- Li$_{2}$BaCaH$_{6}$ (Cm, monoclinic): r2SCAN average volume per atom 11.5 Å^3/atom
- CuHg$_{3}$Te$_{4}$ (I$\bar{4}$2m, tetragonal): PBE formation energy from the elements -0.12 eV/atom
- InAlO$_{2}$ (I$\bar{4}$2d, tetragonal): HSE06 magnetic moment 0.00 μB per atom
- InGaS$_{3}$ (Cmc2$_{1}$, orthorhombic): r2SCAN+rVV10 formation energy from the elements -0.80 eV/atom
- BeNiF6 (P21/c), (010) surface: r2SCAN+rVV10 electron affinity χ from a semilocal functional 8.98 eV, ionization energy (IE) calculated with a semilocal XC functional 10.40 eV
- Y$_{3}$ThN$_{4}$ (R$\bar{3}$m, rhombohedral): PBE magnetic moment 0.00 μB per atom
- YZrAs (P4/nmm), (001) surface: PBE electron work function 2.59 eV
- TlGeSbO6 (P312): r2SCAN+rVV10 computed minimum direct band gap 1.45 eV
- CrTiO$_{5}$ (P4/n, tetragonal): r2SCAN+rVV10 average volume per atom 11.9 Å^3/atom
- B1 lead monotelluride (100) surface: r2SCAN+rVV10 ionization energy 4.74 eV; vs observed: PbTe (Fm-3m): ionisation energy = 5 eV (sum of gap and electron affinity)
- anhydrous magnesium chloride (MgCl$_{2}$) (P4$_{2}$/nmc, tetragonal), (100) surface: r2SCAN+rVV10 surface energy σ 0.18 J/m^2
- 4H-SiC:Al ([Al] = 10^18.65 cm⁻³, growth temperature 1600 °C, anion share 0.7): VASP (PBEsol) (remark: in holes, at the solubility limit) log10 of the doping limit in cm⁻³ 19.55